Computed values

## Sr2ZnReO6 (strontium zinc rhenium oxide) (P21/c)
DFT-HSE06 results
calculated energy band gap: 1.16 eV

## AgCu(BF4)2 (P-3m1)
r²SCAN shifted to the HSE06 gap results
optical absorption edge at 1 μm⁻¹ (direct transitions only): 7.03 eV
calculated absorption edge offset above E_g: 3.70 eV
optical absorption edge at 10 μm⁻¹ (direct transitions only): 9.67 eV
α_direct at λ = 589 nm: 0.00 per μm
ideal PCE at 0.5 μm absorber thickness (direct transitions only): 0.4 %

## AgBi2RuO6 (silver bismuth ruthenium oxide) (R3)
DFT-r2SCAN results
per-atom electron population of the occupied Ru(4d) states: 5.7
band center ε_4d − E_VBM of occupied Ru states: -4.15 eV
per-atom electron population of the occupied O(2p) states: 4.9
band center ε_2p − E_VBM of occupied O states: -3.60 eV

## La5ScAg6 (Immm)
DFT-r2SCAN results
incompressibility: 55 GPa

## Na2Ce2TiSiO6(CO3)2 (P-1)
r²SCAN+U results
formation energy: -2.85 eV/atom

## Ca2P2S6 (P21/c)
DFT-r2SCAN results
E(VB) − E(VB−1): 0.00 eV

## Y3Pd2In2 intermetallic (Cmmm)
DFT-r2SCAN results
orbital-resolved DOS at E_F for Y 4d (eV⁻¹ per Y atom): 0.67
orbital-resolved DOS at E_F for Pd 4d (eV⁻¹ per Pd atom): 0.11
orbital-resolved DOS at E_F for In 5s (eV⁻¹ per In atom): 0.033
orbital-resolved DOS at E_F for In 5p (eV⁻¹ per In atom): 0.35

## ordered Rb0.25Li0.75US3 (Im-3)
r²SCAN shifted to the HSE06 gap results
α_direct at λ = 589 nm: 0.00 per μm
ideal PCE at 0.5 μm absorber thickness (direct transitions only): 11.9 %